First-principles data

NbRu2Li in Fm-3m by PET-OMat-S (machine-learned potential) -> bulk modulus 181 GPa
SnSiO4 in P4122 by PBEsol+D3(BJ) (remark: doubtful: it includes the strain energy of another functional's geometry) -> energy relative to the F-43m order 17.82 meV/atom
Y2CoNi4Sn3 in P-4m2 by optB88-vdW -> density of states within about 0.2 eV of the Fermi level 0.927 states/eV per atom, spin polarisation near the Fermi level -24.11 %, largest spin moment on one atom 1.499 μB
Mo2Au in I4/mmm by HSE06 -> density of states within about 0.2 eV of the Fermi level 0.502 states/eV per atom, mean Fermi velocity 6.996 10⁵ m/s
Cs2Ca2PAs in P4mm, in the Cs2Sr2PAs lattice by r²SCAN -> elastic constant C33 20.96 GPa, elastic constant C44 5.08 GPa, Poisson's ratio (Hill average) 0.214, longitudinal speed of sound in a polycrystal 2.892 km/s, transverse speed of sound in a polycrystal 1.744 km/s, elastic Debye temperature 167.3 K
CaCoNi2Ga4 in R-3m by MVS -> density of states within about 0.2 eV of the Fermi level 0.479 states/eV per atom
Cu2SiS2Se in Imm2 by PBEsol -> volume 18.2 Å³ per atom
Ba3Tl2O6 in I4/mmm, on the lattice of Ba3In2O6 by r²SCAN -> mean distance to the nearest neighbour 2.269 Å, mean distance from the Tl site to its 5 nearest neighbours 2.155 Å
Ba2MnP2O8 in C2/m, -0.8% biaxial strain parallel to (001) by HSE06 (remark: doubtful) -> hole mass (harmonic mean over directions) 1.773 m_e
Ba2SrZn3In9 in Fmm2 by PET-MAD-S 1.6 (machine-learned potential) -> bulk modulus 44 GPa
Cd3SeTe2 in Immm by r²SCAN -> density of states within about 0.2 eV of the Fermi level 0.258 states/eV per atom
Ba2AlSbO6 in Fm-3m by LDA (remark: doubtful) -> hole mass (harmonic mean over directions) 0.938 m_e
Tl2O in R-3m, +1.5% strain applied along the [11-20] axis by r2SCAN+D3(BJ) -> energy relative to the unstrained cell 0.579 meV/atom, uniaxial stress, positive in tension 0.602 GPa
Ga6AlP6Sb in R3m by GAM (remark: doubtful: the gap is so narrow that the bands may be inverted) -> hole mass (harmonic mean over directions) 0.232 m_e
HfTa2C in Cmmm, 67% unlike-species pairs, Cmmm ordering by LAK -> density of states within about 0.4 eV of the Fermi level 0.431 states/eV per atom
Sr2CuPd3P4 in P-4m2, -1.5% biaxial strain parallel to (001) by LDA (remark: doubtful) -> density of states within about 0.2 eV of the Fermi level 0.334 states/eV per atom
MgNa2SnS4 in I-4, in the MgNa2SnSe4 lattice by MGGAC -> mean electron mass 0.42 electron masses
C6H8As2O4S in P21/m by rVV10 -> hole mass (harmonic mean over directions) 0.593 m_e
La2Pt3ZnSb4 in P-4m2 by WC -> density of states within about 0.2 eV of the Fermi level 0.273 states/eV per atom
C16H4Br4N4 in P-1, (100) biaxial strain, ε∥ = +3.6%, ε⊥ = 0 by r2SCAN+D4 (remark: doubtful) -> hole mass (harmonic mean over directions) 1.911 m_e
Ti3Nb2Ru3 in Cmmm by r²SCAN -> longest distance from Ru to its first shell of neighbours 2.742 Å
Hf2Pt3Si4 in P-3m1 by PET-OMat-S (machine-learned potential) -> bulk modulus 133 GPa
Cs4TlSb3 in Pmm2 by PET-MAD-S 1.6 (machine-learned potential) -> lowest optical phonon at the zone centre (negative if imaginary) 12.81 cm⁻¹
Co3In2B2 in Cmmm by r²SCAN (remark: doubtful; without LO-TO splitting) -> top optical phonon 824 cm⁻¹